DFT results

harmonic transition-state theory on RPBE//rev-vdW-DF2 run on the reaction CoCl2* → CoCl* + Cl* on Co/Si-terminated CoSi(100) precovered with 20.5 Co per nm², 1.17 nm² cell finished: log10 kb (s⁻¹ per site, unit coverages) at 300 °C = 10.7, log10 of the reactive sticking coefficient at 300 °C = 0.0
harmonic transition-state theory on optB88-vdW//rev-vdW-DF2 run on decomposition of surface-bound CH3CH2OH to surface-bound CH3CH2O and H on Ir(111) with 2.9 coadsorbed CH2CHCH2 per nm², 1.03 nm² cell (remark: the same calculation in rev-vdW-DF2 missed its lab check on clean surfaces' barriers; the layer rearranges into a higher form than its reference, and a lower one may exist) finished: log10 kb (s⁻¹ per site, unit coverages) at 300 °C = 7.8
harmonic transition-state theory on r²SCAN+rVV10//rev-vdW-DF2 run on surface Al(CH3)3 splitting into Al(CH3)2 and CH3, all adsorbed, on Al/Ni-terminated NiAl(110) precovered with 3.2 PF3 per nm², 0.94 nm² cell (remark: the same calculation in rev-vdW-DF2 missed its lab check on clean surfaces' barriers) finished: log10 kb (s⁻¹ per site, unit coverages) at 300 °C = 7.5, base-10 logarithm of the reaction probability per incident gas molecule at 300 °C, if not blocked by the layer = -1.0
harmonic transition-state theory on r²SCAN+rVV10//rev-vdW-DF2 run on reaction Rh(EtCp)(cod)* + O* → Rh(cyclo[CCH2CH2CHCHCH2CH2CH])(EtCp)* + OH* on Rh(100), cod: 1,5-cyclooctadiene (remark: the same calculation in rev-vdW-DF2 missed its lab check on barriers; an adsorbate's ring lies on the surface, and has nearly left its metal) finished: log10 kb (s⁻¹ per site, unit coverages) at 300 °C = -19.7
harmonic transition-state theory on RPBE//rev-vdW-DF2 run on elementary step BH3* → BH2* + H* on F-covered Mo(321) with 10.8 preadsorbed F atoms per nm², 1.11 nm² cell finished: log10 kb (s⁻¹ per site, unit coverages) at 300 °C = 10.4
harmonic transition-state theory on rev-vdW-DF2 run on elementary step SiH4* + Cl* ⟶ SiH3* + HCl* on Cl-precovered Ru(0001) at 5.9 Cl per nm², 1.02 nm² cell (remark: this method missed its lab check on clean surfaces' barriers; may be too fast, as any rise to the separated fragments isn't counted) finished: log10 kb (s⁻¹ per site, unit coverages) at 300 °C = 4.1
harmonic transition-state theory on r²SCAN+rVV10//rev-vdW-DF2 run on the reaction AlH(CH3)2* → Al(CH3)2* + H* on Al-terminated RuAl(100) precovered with 2.5 (EtCp) per nm², 1.61 nm² cell (remark: the same calculation in rev-vdW-DF2 missed its lab check on clean surfaces' barriers; the layer rearranges into a higher form than its reference, and a lower one may exist; an adsorbed state may be short-lived; the search may have missed a lower arrangement of the layer) finished: log10 kb (s⁻¹ per site, unit coverages) at 300 °C = 11.1
harmonic transition-state theory on rev-vdW-DF2 run on bond scission in MoF3* yielding MoF2* + F* on hexagonal MoSi2(10-11) terminated by Si atoms (remark: this method missed its lab check on barriers; the saddle has no imaginary mode on a rigid slab; the path may not begin at the reactant's pose) finished: log10 kb (s⁻¹ per site, unit coverages) at 300 °C = 7.6
harmonic transition-state theory on RPBE//rev-vdW-DF2 run on *N2H4 + *F → *NH2NH + *HF on Pt(111) finished: log10 kb (s⁻¹ per site, unit coverages) at 300 °C = 8.7
harmonic transition-state theory on RPBE//rev-vdW-DF2 run on reaction TiCpCl3* + SiH3* → TiCpCl2* + SiH3Cl* on Si-terminated C49-TiSi2(021) (axes a < c < b) (remark: the surface itself rearranges; only an estimate, as no saddle converged) finished: log10 kb (s⁻¹ per site, unit coverages) at 300 °C = -0.5
harmonic transition-state theory on RPBE//rev-vdW-DF2 run on the reaction SiH2I2* → SiHI2* + H* on Si-terminated IrSi(011) (axes b < a < c) precovered with 7.6 Si per nm², 1.57 nm² cell finished: log10 kb (s⁻¹ per site, unit coverages) at 300 °C = -3.7, log10 of the reactive sticking coefficient at 300 °C = -9.2
harmonic transition-state theory on RPBE//rev-vdW-DF2 run on the reaction Si3H8* → SiH3SiH2SiH2* + H* on Ni/Si-terminated NiSi(111) precovered with 1.7 CH2CHCH2 per nm², 1.16 nm² cell (remark: the saddle has no imaginary mode on a rigid slab; the saddle is mainly another motion than the bond's breaking) finished: log10 kb (s⁻¹ per site, unit coverages) at 300 °C = 1.4
harmonic transition-state theory on rev-vdW-DF2 run on reaction Hf(NH3)CpCl3* → Hf(NH2)CpCl3* + H* on Hf/N-terminated HfN(100) (remark: this method missed its lab check on barriers; the barrier may be far too high, as the path may not begin at the reactant's lowest pose) finished: log10 kb (s⁻¹ per site, unit coverages) at 300 °C = -9.5
harmonic transition-state theory on r²SCAN+rVV10//rev-vdW-DF2 run on SiH3Cl* → SiH3* + Cl* step on Si-terminated Mo3Si(110) at a N(CH3)2 precoverage of 3.7 nm⁻², 1.35 nm² cell (remark: the same calculation in rev-vdW-DF2 missed its lab check on clean surfaces' barriers; the layer rearranges into a higher form than its reference, and a lower one may exist; the search may have missed a lower arrangement of the layer) finished: log10 kb (s⁻¹ per site, unit coverages) at 300 °C = 11.7, base-10 logarithm of the reaction probability per incident gas molecule at 300 °C, if not blocked by the layer = 0.0
harmonic transition-state theory on RPBE//rev-vdW-DF2 run on the reaction Si3H8* → SiH3SiH2SiH2* + H* on Si-terminated CoSi2(111) precovered with 2.7 Me-amd per nm², 1.49 nm² cell, Me-amd: N,N'-dimethylacetamidinate (remark: the layer rearranges into a lower form than its reference; the layer has a lower arrangement that the search missed) finished: log10 kb (s⁻¹ per site, unit coverages) at 300 °C = -4.6
harmonic transition-state theory on r²SCAN+rVV10//rev-vdW-DF2 run on reaction SiH2I2* → SiHI2* + H* on Si-terminated MnP-type RhSi(011) (axes b < a < c) precovered with 4.4 CH2CHCH2 per nm², 1.58 nm² cell (remark: the same calculation in rev-vdW-DF2 missed its lab check on clean surfaces' barriers; the layer rearranges into a higher form than its reference, and a lower one may exist; the barrier may be too low, as DFT didn't follow the whole path) finished: log10 kb (s⁻¹ per site, unit coverages) at 300 °C = -4.5